| crystal | functional | remark | Allen-Feldman thermal conductivity (600 K) [W/(m K)] |
|---|---|---|---|
| amorphous (ZrO2)0.901(Sc2O3)0.099 | r2SCAN+rVV10 | a learned potential made the glass; this method failed its lab check; its conductivities tend to be low | 1.27 |